Zr2CoGe (P2_1/m)
functional: DFT (r2SCAN)
shortest interatomic contact: 2.476 angstrom

HgGeSe (P2_1/m)
functional: DFT (PBEsol)
shortest interatomic contact: 2.589 angstrom

RhCuSe4 (P2/m)
functional: DFT (r2SCAN)
shortest interatomic contact: 2.373 angstrom

CdHgSe2 (Cm)
functional: hybrid DFT (HSE06)
shortest interatomic contact: 2.660 angstrom

AgCuF3 (Pnma), (100) surface plane, 11.1 Å thick film
functional: DFT (PBEsol)
remark: doubtful: the cells may differ in a second way, such as a distortion that only some of them made, so their differences needn't come from the stated change
shortest interatomic contact: 1.840 angstrom

Pt2Cu5 (C2/c)
functional: DFT (r2SCAN)
shortest interatomic contact: 2.507 angstrom

Sc5GeTe5 (C2/m)
functional: DFT (r2SCAN)
shortest interatomic contact: 2.710 angstrom

LaSe2 (P2_1/c)
functional: DFT (r2SCAN)
shortest interatomic contact: 2.475 angstrom

Ag2Al (P2_1/m)
functional: DFT (r2SCAN)
shortest interatomic contact: 2.724 angstrom

InSnI3 (C2/m)
functional: hybrid DFT (HSE06)
shortest interatomic contact: 2.979 angstrom

Sc4FeGa (C2/c)
functional: DFT (r2SCAN)
shortest interatomic contact: 2.473 angstrom

Ca8PtIn2 (C2/m)
functional: DFT (r2SCAN)
shortest interatomic contact: 2.929 angstrom

Sr4SbBr5 (C2/m)
functional: DFT (r2SCAN)
shortest interatomic contact: 3.069 angstrom

In6P5As (C2)
functional: hybrid DFT (HSE06)
shortest interatomic contact: 2.554 angstrom

La3GaO (C2/m)
functional: DFT (r2SCAN)
shortest interatomic contact: 2.354 angstrom

BaPt2GeBi (P21/m)
functional: DFT (r2SCAN)
shortest interatomic contact: 2.482 angstrom

Si5CGe4 (Cm)
functional: DFT (PBEsol)
shortest interatomic contact: 2.017 angstrom

Sc2VC2 (C2/c)
functional: DFT (r2SCAN)
shortest interatomic contact: 1.955 angstrom

KCuH2 (C2/m)
functional: DFT (PBEsol)
shortest interatomic contact: 1.696 angstrom

MnCoPt2Ni2 (P2/m)
functional: DFT (r2SCAN)
shortest interatomic contact: 2.574 angstrom

CoPt3Ni2 (C2/m)
functional: DFT (r2SCAN)
shortest interatomic contact: 2.582 angstrom

Fe2Co3Pt4 (C2/m)
functional: DFT (PBEsol)
shortest interatomic contact: 2.530 angstrom

In2AlF6 (C2/m)
functional: DFT (r2SCAN)
shortest interatomic contact: 1.791 angstrom

Ca3Cu4Si2 (C2/m)
functional: DFT (r2SCAN)
shortest interatomic contact: 2.350 angstrom